| Compound | Space group | System | Functional | Remark | Volume [Å³/atom] |
|---|---|---|---|---|---|
| Au3SbSeTe3 | #160 | - | r2SCAN+D3(BJ) | - | 26 |
| Rh5Ti | #65 | at 15 GPa | optB88-vdW | - | 14 |
| AuCuO4Sc2 | #187 | at 4 GPa | r²SCAN | - | 13 |
| Al4Ge2LaNi | #166 | - | SevenNet-l3i5 (machine-learned potential) | - | 20 |
| AgBrCl | #11 | -1% uniaxial strain along [010] | GFN1-xTB (tight binding) | doubtful: it relaxed to a cell whose proportions differ from the given one's by over 8% | 25 |
| Ga2Al2N3As | Cmm2 | - | Hartree-Fock | - | 14 |
| CuIr3Rh | #8 | - | DFT-LDA | - | 13 |
| AlTa5 | #65 | - | vdW-DF-cx | - | 17 |